First-principles data

amorphous 4:2:3 indium-gallium-zinc oxide, O atom (bonded to 1 In, 2 Ga and 1 Zn; to 2 In and 2 Ga without the defect; 3.77 Å from the defect) at interstitial H (charge -1; as a hydroxyl; nearest metals Ga at 2.4 Å, Zn at 2.6 Å, Zn at 2.8 Å, In at 2.9 Å and Ga at 3.0 Å) by LAK on r2SCAN geometries (remark: such values missed their lab check; a learned potential made the glass; metals trap two of the electrons, and in HSE06 such forms are almost never as stable as charge +1) -> NQCC C_Q for ¹⁷O -3.69 MHz
amorphous In-Zn-O with In:Zn = 1:1, O atom (bonded to 2 In and 1 Zn; 3.86 Å from the defect) at interstitial H (charge -1; as H on metal; nearest metals In at 1.8 Å, Zn at 1.9 Å, In at 2.5 Å, In at 2.8 Å and Zn at 2.8 Å) by LAK on r2SCAN geometries (remark: such values missed their lab check; a learned potential made the glass; usually not the lowest form at this charge) -> NQCC C_Q for ¹⁷O 3.37 MHz
am-InGaZnO4, O atom (bonded to 1 In, 1 Ga and 2 Zn; 2.70 Å from the defect) at interstitial H (charge -1; as a hydroxyl; nearest metals Ga at 2.7 Å, In at 2.8 Å, In at 2.8 Å, Zn at 2.9 Å and In at 2.9 Å) by r2SCAN (remark: such values missed their lab check; a learned potential made the glass; it may ionize in a larger cell; metals trap two of the electrons, and in HSE06 such forms are almost never as stable as charge +1) -> NQCC C_Q for ¹⁷O -3.18 MHz, asymmetry parameter of the nuclear quadrupole interaction 0.56
amorphous 1:2:1 indium-gallium-zinc oxide, O atom (bonded to 1 Ga and 2 Zn; 2.12 Å from the defect) at an O vacancy (charge +2; the missing O was bonded to 1 In and 2 Ga; nearest metals In at 1.8 Å, Ga at 2.1 Å, Ga at 2.9 Å, Zn at 3.2 Å and Ga at 3.3 Å) by LAK on r2SCAN geometries (remark: such values missed their lab check; a learned potential made the glass) -> NQCC C_Q for ¹⁷O -2.22 MHz
am-Ga2O3, O atom (bonded to 3 Ga; 3.90 Å from the defect) at an O vacancy (charge +2; the missing O was bonded to 3 Ga; nearest metals Ga at 2.1 Å, Ga at 2.1 Å, Ga at 2.3 Å, Ga at 2.7 Å and Ga at 3.1 Å) by HSE06 on r2SCAN geometries (remark: such values missed their lab check; a learned potential made the glass) -> NQCC C_Q for ¹⁷O 5.71 MHz
amorphous In-Ga oxide (In:Ga = 3:1), O atom (bonded to 1 In and 2 Ga; to 2 In and 2 Ga without the defect; 2.62 Å from the defect) at an O vacancy (charge 0; the missing O was bonded to 1 In and 2 Ga; nearest metals Ga at 1.5 Å, In at 1.9 Å, Ga at 2.4 Å, Ga at 2.7 Å and Ga at 3.5 Å) by LAK on r2SCAN geometries (remark: such values missed their lab check; a learned potential made the glass) -> NQCC C_Q for ¹⁷O 4.51 MHz
amorphous In-Ga-O with In:Ga = 1:5, O atom (bonded to 3 Ga; 2.80 Å from the defect) at interstitial H (charge -1; as H on metal; nearest metals Ga at 1.5 Å, Ga at 2.8 Å, Ga at 3.1 Å, Ga at 3.3 Å and In at 3.4 Å) by LAK on r2SCAN geometries (remark: such values missed their lab check; a learned potential made the glass; usually not the lowest form at this charge) -> NQCC C_Q for ¹⁷O 4.83 MHz
amorphous 1:3:6 indium-gallium-zinc oxide, O atom (bonded to 1 Ga and 2 Zn; 2.66 Å from the defect) at interstitial H (charge -1; as a hydroxyl; nearest metals Zn at 2.5 Å, Ga at 2.5 Å, In at 2.6 Å, Zn at 2.6 Å and Zn at 2.9 Å) by HSE06 on r2SCAN geometries (remark: such values missed their lab check; a learned potential made the glass; metals trap two of the electrons, and in HSE06 such forms are almost never as stable as charge +1; includes a lasting rearrangement of the glass) -> NQCC C_Q for ¹⁷O 4.75 MHz
amorphous 1:1:4 indium-gallium-zinc oxide, O atom (bonded to 2 In and 1 Zn; 3.16 Å from the defect) at interstitial H (charge -1; as H on metal; nearest metals Zn at 1.6 Å, Zn at 1.7 Å, Zn at 2.9 Å, Ga at 3.2 Å and In at 3.5 Å) by LAK on r2SCAN geometries (remark: such values missed their lab check; a learned potential made the glass; usually not the lowest form at this charge; includes a lasting rearrangement of the glass) -> NQCC C_Q for ¹⁷O 4.47 MHz
amorphous In-Ga-O with In:Ga = 1:1, O atom (neighbours In at 2.11 Å (which has 5 O), In at 2.14 Å (6 O), In at 2.19 Å (5 O), In at 2.55 Å (5 O); 3.18 Å from the defect) at an O vacancy holding one H (charge +1; as H on metal; the missing O was bonded to 3 In; nearest metals In at 2.0 Å, In at 2.2 Å, In at 2.5 Å, Ga at 3.4 Å and In at 3.4 Å) by HSE06 on r2SCAN geometries (remark: such values missed their lab check; a learned potential made the glass; the sign means little, as η is near 1) -> NQCC C_Q for ¹⁷O -2.97 MHz, asymmetry parameter of the nuclear quadrupole interaction 0.77
amorphous 4:1:1 indium-gallium-zinc oxide, O atom (bonded to 2 In and 1 Ga; 2.79 Å from the defect) at an O vacancy holding two H (charge +2; as one H on metal and a hydroxyl; the missing O was bonded to 3 In and 1 Ga; nearest metals In at 2.2 Å, In at 2.2 Å, In at 2.3 Å, Ga at 2.4 Å and In at 3.1 Å) by r2SCAN (remark: such values missed their lab check; a learned potential made the glass) -> NQCC C_Q for ¹⁷O 4.98 MHz, asymmetry parameter of the nuclear quadrupole interaction 0.19
amorphous 2:1:1 indium-gallium-zinc oxide, O atom (bonded to 3 In at 2.06 to 2.11 Å), defect-free, quenched sample 7 by r2SCAN with semicore states (remark: such values missed their lab check; a learned potential made the glass) -> NQCC C_Q for ¹⁷O 5.58 MHz
amorphous Ga-Zn oxide (Ga:Zn = 1:2), O atom (bonded to 1 Ga and 2 Zn at 1.79 to 1.97 Å), defect-free, quenched sample 2 by r2SCAN with semicore states (remark: such values missed their lab check; a learned potential made the glass) -> NQCC C_Q for ¹⁷O 4.09 MHz
amorphous 2:2:1 indium-gallium-zinc oxide, O atom (bonded to 1 In, 1 Ga and 1 Zn at 1.86 to 2.14 Å), defect-free, quenched sample 2 by LAK on r2SCAN geometries (remark: such values missed their lab check; a learned potential made the glass) -> NQCC C_Q for ¹⁷O 4.30 MHz
amorphous 2:3:1 indium-gallium-zinc oxide, O atom (bonded to 1 In and 2 Ga at 1.84 to 2.16 Å), defect-free, quenched sample 2 by r2SCAN (remark: such values missed their lab check; a learned potential made the glass) -> NQCC C_Q for ¹⁷O 6.34 MHz, asymmetry parameter of the nuclear quadrupole interaction 0.46
amorphous In-Ga-Zn oxide (In:Ga:Zn = 3:1:2), O atom (bonded to 2 In and 1 Ga; 2.82 Å from the defect) at an O vacancy (charge +2; the missing O was bonded to 3 In and 1 Zn; nearest metals In at 2.4 Å, In at 2.5 Å, In at 2.6 Å, Zn at 2.8 Å and In at 3.5 Å) by HSE06 on r2SCAN geometries (remark: such values missed their lab check; a learned potential made the glass) -> NQCC C_Q for ¹⁷O 5.66 MHz
amorphous In-Ga-Zn oxide (In:Ga:Zn = 2:1:2), O atom (bonded to 2 In, 1 Ga and 1 Zn; 3.24 Å from the defect) at an O vacancy (charge +2; the missing O was bonded to 2 In, 1 Ga and 1 Zn; nearest metals Zn at 1.9 Å, Ga at 2.0 Å, In at 2.4 Å, In at 2.6 Å and Ga at 3.3 Å) by LAK on r2SCAN geometries (remark: such values missed their lab check; a learned potential made the glass; the sign means little, as η is near 1) -> NQCC C_Q for ¹⁷O -2.69 MHz
amorphous In-Ga-Zn oxide (In:Ga:Zn = 5:1:3), O atom (bonded to 2 In and 2 Zn; to 3 In and 2 Zn without the defect; 3.24 Å from the defect) at an O vacancy (charge +2; the missing O was bonded to 1 In, 1 Ga and 2 Zn; nearest metals Zn at 2.0 Å, Zn at 2.3 Å, In at 2.6 Å, Ga at 2.9 Å and Ga at 3.2 Å) by LAK on r2SCAN geometries (remark: such values missed their lab check; a learned potential made the glass; includes a lasting rearrangement of the glass) -> NQCC C_Q for ¹⁷O 1.75 MHz
amorphous 3:1:1 indium-gallium-zinc oxide, O atom (bonded to 3 In and 1 Zn; 2.86 Å from the defect) at an O vacancy (charge +2; the missing O was bonded to 3 In and 1 Ga; nearest metals Ga at 2.1 Å, In at 2.5 Å, In at 2.5 Å, In at 2.7 Å and In at 3.3 Å) by r2SCAN (remark: such values missed their lab check; a learned potential made the glass) -> NQCC C_Q for ¹⁷O 2.05 MHz, asymmetry parameter of the nuclear quadrupole interaction 0.71
amorphous 1:1:2 indium-gallium-zinc oxide, O atom (bonded to 2 In and 1 Zn; 2.97 Å from the defect) at an O vacancy holding one H (charge +1; as H on metal; the missing O was bonded to 2 In and 2 Zn; nearest metals Zn at 1.8 Å, In at 2.1 Å, In at 2.3 Å, Zn at 2.5 Å and In at 3.1 Å) by LAK on r2SCAN geometries (remark: such values missed their lab check; a learned potential made the glass) -> NQCC C_Q for ¹⁷O 3.35 MHz
amorphous In-Zn-O with In:Zn = 1:3, O atom (bonded to 1 In and 3 Zn; 3.07 Å from the defect) at interstitial H (charge -1; as H on metal; nearest metals Zn at 1.6 Å, Zn at 1.8 Å, Zn at 1.8 Å, Zn at 2.5 Å and Zn at 3.3 Å) by HSE06 on r2SCAN geometries (remark: such values missed their lab check; a learned potential made the glass; usually not the lowest form at this charge) -> NQCC C_Q for ¹⁷O 2.69 MHz
amorphous 5:1:6 indium-gallium-zinc oxide, O atom (bonded to 1 In, 1 Ga and 1 Zn; 3.06 Å from the defect) at an O vacancy (charge 0; the missing O was bonded to 2 In and 2 Zn; nearest metals Zn at 1.7 Å, In at 1.8 Å, In at 2.0 Å, Zn at 2.4 Å and Zn at 3.1 Å) by r2SCAN (remark: such values missed their lab check; a learned potential made the glass; the sign means little, as η is near 1) -> NQCC C_Q for ¹⁷O -3.62 MHz, asymmetry parameter of the nuclear quadrupole interaction 0.98
amorphous In-Zn-O with In:Zn = 1:2, O atom (bonded to 2 In and 2 Zn at 2.02 to 2.19 Å), defect-free, quenched sample 1 by HSE06 on r2SCAN geometries (remark: such values missed their lab check; a learned potential made the glass) -> NQCC C_Q for ¹⁷O 2.12 MHz